DFT results

According to rev-vdW-DF2//r2SCAN+rVV10, OsCp2 adsorbed on hydroxylated α-Al2O3(0001), with 15.3 bridging OH per nm² (not dissociated, surface concentration 0.73E14 cm-2) (remark: not checked against measurements) has an adsorption energy (negative if bound) of -0.72 eV.
According to HSE06 (partly with r2SCAN force constants) + T-matrix and Boltzmann transport, tantalum incorporated on the gallium sublattice in GaInZnO$_4$ (space group R3m) (ordered cell, defect charge +2, defect density 1e20 cm⁻³, scattering by free carriers not included) (remark: the same calculation in r2SCAN missed its lab check on dopants that give free carriers; the defect's scattering is probably a little low; the real, disordered material conducts heat much less well) has a lattice thermal conductivity at 300 K (perpendicular to c) of 22.2 W/(m K) and a lattice thermal conductivity at 300 K (along c) of 16.9 W/(m K).
According to r2SCAN+rVV10 with HSE06 band edges, hafnium incorporated on the zinc sublattice in zinc-blende ZnTe (chemical potentials referenced to the elemental phases) (remark: not checked against measurements) has a formation energy with Fermi level in mid gap of 1.48 eV and a most stable charge with Fermi level in mid gap of 1 e.
At the r2SCAN-D4//ωB97X-D3(BJ) level, the dipolar dissociation (DD) channel e⁻ + Si$_3$Cl$_8$ → [SiCl$_3$]⁻ + [Si(SiCl$_3$)Cl$_2$]⁺ + e⁻ (gas phase) (parent molecule: octachlorotrisilane) (remark: not checked against measurements) shows a thermochemical threshold energy at 0 K of 7.87 eV.
According to DFT (r2SCAN), an O atom (bonded to 1 In, 1 Ga and 2 Zn; 3.69 Å from the defect) at interstitial H (charge -1; as a hydroxyl; nearest metals Zn at 2.5 Å, In at 2.7 Å, Zn at 2.7 Å, In at 3.0 Å and Ga at 3.1 Å) in amorphous In-Ga-Zn oxide (In:Ga:Zn = 2:2:1) (remark: such values missed their lab check; a learned potential made the glass; metals trap two of the electrons, and in HSE06 such forms are almost never as stable as charge +1) has a quadrupole coupling C_Q of ¹⁷O of 2.03 MHz and a field-gradient asymmetry η of 0.54.
At the rev-vdW-DF2 level, an ordered monolayer of the silanetriol C18H40O3Si (O-H* + R-Si(OH)3 → O-Si(OH)2R* + H2O, R = octadecyl) on 4H-SiC(0001), with one OH on each top Si atom (remark: this kind of calculation missed its lab check; on the hexagonally stacked one of this polytype's two terraces; the silanes aren't cross-linked; at one density or more, a proton has passed between the heads, so the equation gives their average form) shows a packing density with the lowest energy per molecule (out of 3.49, 4.07 and 4.88) of 4.07 molecules/nm².
At the RPBE//rev-vdW-DF2 level, an adlayer of CH3O on Ru(10-11) (0.93 nm² cell) shows a mean formation energy per adsorbate (1.1 per nm², against CH4(g), H2O(g) and H2(g)) of 0.90 eV, a mean formation energy per adsorbate (3.2 per nm², against CH4(g), H2O(g) and H2(g)) of 1.09 eV, a mean formation energy per adsorbate (4.3 per nm², against CH4(g), H2O(g) and H2(g)) of 1.18 eV, a mean formation energy per adsorbate (6.5 per nm², against CH4(g), H2O(g) and H2(g)) of 1.26 eV, a mean formation energy per adsorbate (7.6 per nm², against CH4(g), H2O(g) and H2(g)) of 1.37 eV and a mean formation energy per adsorbate (8.6 per nm², against CH4(g), H2O(g) and H2(g)) of 1.51 eV.
At the one-shot HSE06 on r2SCAN+rVV10 orbitals and geometries level, a free-standing (100) film of 6 cation layers cut from body-centred tetragonal (P42/mnm) GaN (2 HF adsorbed per side per 35 Å², (2×1) surface unit cell, indices of the 5.5 × 5.5 × 3.2 Å bulk cell) (remark: not checked against measurements; sensitive to the arrangement of H; the k-mesh can miss a band edge) shows an electron affinity (from the bulk band edge, mean of both faces) of 5.48 eV.